Computed values

Mo5Ru3Ni2 (Cm); r²SCAN; shortest Ni nearest-neighbour distance 2.528 angstrom; longest center-to-vertex distance in the Ni coordination polyhedron 2.928 angstrom
Ca4Ni4Al (C2/m, #12); r²SCAN; shortest Ni nearest-neighbour distance 2.306 angstrom; longest center-to-vertex distance in the Ni coordination polyhedron 2.614 angstrom
Ni2Se3S (C2/m, #12); r²SCAN+D3(BJ); shortest Ni nearest-neighbour distance 2.244 angstrom; longest center-to-vertex distance in the Ni coordination polyhedron 2.392 angstrom
Ni3Ag2In (C2, #5); r²SCAN; shortest Ni nearest-neighbour distance 2.535 angstrom; longest center-to-vertex distance in the Ni coordination polyhedron 3.105 angstrom
Co3Ni3Ge2Si4 (Pm, #6); r²SCAN; shortest Ni nearest-neighbour distance 2.308 angstrom; longest center-to-vertex distance in the Ni coordination polyhedron 2.978 angstrom
Co6PtNi (C2/m, #12); PBEsol; shortest Ni nearest-neighbour distance 2.432 angstrom; longest center-to-vertex distance in the Ni coordination polyhedron 2.499 angstrom
Fe5CoNi (Cm, #8); r²SCAN; shortest Ni nearest-neighbour distance 2.467 angstrom; longest center-to-vertex distance in the Ni coordination polyhedron 2.882 angstrom
MnCoPd2Ni2 (P2/m, #10); PBEsol; shortest Ni nearest-neighbour distance 2.499 angstrom; longest center-to-vertex distance in the Ni coordination polyhedron 2.902 angstrom
Ni5Ge (C2/m, #12); r²SCAN; shortest Ni nearest-neighbour distance 2.445 angstrom; longest center-to-vertex distance in the Ni coordination polyhedron 2.517 angstrom
NiRh7Pd2 (C2, #5); PBEsol; shortest Ni nearest-neighbour distance 2.605 angstrom; longest center-to-vertex distance in the Ni coordination polyhedron 2.671 angstrom
IrNi3Ge2Si2 (Pm, #6); r²SCAN; shortest Ni nearest-neighbour distance 2.270 angstrom; longest center-to-vertex distance in the Ni coordination polyhedron 2.852 angstrom
Pt2AgNiSi4 (Pm); r²SCAN; shortest Ni nearest-neighbour distance 2.363 angstrom; longest center-to-vertex distance in the Ni coordination polyhedron 2.904 angstrom
NiAlCl6 (C2/m, #12); r²SCAN+rVV10; shortest Ni nearest-neighbour distance 2.209 angstrom; longest center-to-vertex distance in the Ni coordination polyhedron 2.350 angstrom